Simulation summary

* Li2IrOsO6 [R-3], -1% biaxial strain in the (0001) plane: PBE density of states N(E) averaged over approximately E_F ± 0.2 eV 0.440 states/eV per atom, energy difference ΔE with respect to the unstrained lattice 1.536 meV atom⁻¹, average of the two in-plane principal stresses (tension taken as positive) -2.233 GPa
* ordered Mg0.5Cd0.5 [Fd-3m], on the lattice of LiCd: PBE density of states N(E) averaged over approximately E_F ± 0.2 eV 0.329 states/eV per atom, ⟨v_F⟩ 11.27 10⁵ m/s
* Ti3C2 MXene [P63/mmc], at 8 GPa: PBE (remark: doubtful) density of states N(E) averaged over approximately E_F ± 0.2 eV 0.277 states/eV per atom
* CoNi3GeSi3 [Pm], +1% biaxial strain in the (010) plane: WC density of states N(E) averaged over approximately E_F ± 0.2 eV 0.298 states/eV per atom
* ordered Zr0.5Ti0.5Ge [Pmmn]: PBE density of states N(E) averaged over approximately E_F ± 0.2 eV 0.398 states/eV per atom
* Sr2HfTaO6 [P4/mmm], +2.25% shear strain between [001] and [110]: PBE density of states N(E) averaged over approximately E_F ± 0.2 eV 0.209 states/eV per atom, energy difference ΔE with respect to the unstrained lattice 1.305 meV atom⁻¹, shearing stress 1.343 GPa
* MoAl3 [P4/mmm]: r2SCAN density of states N(E) averaged over approximately E_F ± 0.2 eV 0.441 states/eV per atom, ⟨v_F⟩ 6.390 10⁵ m/s
* AsSbSeTe2 [Imm2]: SCAN density of states N(E) averaged over approximately E_F ± 0.2 eV 0.564 states/eV per atom